First-principles data

With r2SCAN ΔSCF on r2SCAN+rVV10 geometries, we obtain for a Ti atom (in Cl2Ti; bonded to 2 Cl, and to 4 W of the surface) of the adsorbed product of the step TiCl3* → TiCl2* + Cl* (earlier: TiCl4 dissociates at its bond to Cl) on bare (110)-oriented tungsten surface (surface concentration Γ = 0.88 nm⁻²) (remark: its lab check passed, but had no case like this; its calibration, in a metal, may not carry over; the product may have lower forms; less sure for a transition metal in a compound) a Ti 2p3/2 core-level binding energy (CLBE, Fermi-level reference, aligned to one measured peak) of 453.94 eV. With RPBE ΔSCF on r2SCAN+rVV10 geometries, we obtain for a surface Ti atom (bonded to 7 Si, and to F and C of the adsorbate; level with the adsorbate-free surface's top heavy atom; one of 2 alike) beside intact adsorbed CF2 on bare C54-TiSi2(001) (coverage 0.64 per nm²) (remark: its lab check passed, but had no case like this; the thin slab distorts; the surface is metastable, as it has a lower form; its calibration, in a metal, may not carry over; at best metastable, as a reacted form is lower) a Ti 2p3/2 core-level binding energy (CLBE, Fermi-level reference, aligned to one measured peak) of 453.87 eV.